DFT results

We ran PET-OMAD-S (machine-learned potential) on ordered Ba1.5Sr0.5CaMoO6 [P-4m2] (remark: doubtful: the cell and its end members may not have kept one structure) and found that its enthalpy of mixing ΔH_mix from the Fm-3m end members Ba2CaMoO6 and Sr2CaMoO6 is 0.952 meV atom⁻¹. When ordered Ba0.5Sr1.5CaMoO6 [P-4m2] is calculated with PET-OMAD-S (machine-learned potential) (remark: doubtful: the cell and its end members may not have kept one structure), the enthalpy of mixing ΔH_mix from the Fm-3m end members Ba2CaMoO6 and Sr2CaMoO6 is 0.821 meV atom⁻¹.